Computed values

Formula, System, Functional, Remark, Result
"freestanding ZrO2 membrane with (101) faces and 12 cation layers, derived from the polar oIII polymorph (Pca2_1)", "polar axis c, bare, faces named by its polarization as cut", r2SCAN+rVV10, "this method missed its lab check; the film left that phase as it relaxed, and what it became depends on the search", "Δd_7,8/d_bulk (cation layers counted from the positive-polarization face) -1.2 %; Δd_8,9/d_bulk (cation layers counted from the positive-polarization face) 0.2 %; Δd_9,10/d_bulk (cation layers counted from the positive-polarization face) -3.7 %; Δd_10,11/d_bulk (cation layers counted from the positive-polarization face) 11.9 %; Δd_11,12/d_bulk (cation layers counted from the positive-polarization face) -18.0 %"
"freestanding Hf0.5Zr0.5O2 membrane with (011) faces and 8 cation layers, derived from the polar oIII polymorph (Pca2_1)", "polar axis c, Hf and Zr in alternate planes, with 1 × (O replaced by NH) on each face per 37 Å² cell, faces named by its polarization as cut", r2SCAN+rVV10, "not checked against measurements; the film left that phase as it relaxed, and what it became depends on the search", "Δd_7,8/d_bulk (cation layers counted from the positive-polarization face) -34.0 %"
"freestanding HfO2 membrane with (001) faces and 12 cation layers, derived from the polar oIII polymorph (Pca2_1)", "polar axis c, with 1 × (F⁻ added on the positive face and O replaced by F on the negative face) per 26 Å² cell", r2SCAN+rVV10, not checked against measurements, "Δd_7,8/d_bulk (cation layers counted from the positive-polarization face) -0.1 %; Δd_8,9/d_bulk (cation layers counted from the positive-polarization face) -0.1 %; Δd_9,10/d_bulk (cation layers counted from the positive-polarization face) -0.2 %; Δd_10,11/d_bulk (cation layers counted from the positive-polarization face) 0.5 %; Δd_11,12/d_bulk (cation layers counted from the positive-polarization face) -1.0 %"